According to hybrid DFT (HSE06), barium on the lanthanum site (Ba_La) in A-type La2O3 (remark: the carriers may be the host's own; a charge may not be stable; not checked against measurements) has a maximum stable charge state, q_max of 2 e. According to DD-RSH-CAM, Ge on Sb's site in BiSbTe3 (P2/m) (an ordered alloy) (remark: this method missed its lab check) has a maximum stable charge state, q_max of 0.00 e and a lowest thermodynamically stable charge state of -1 e.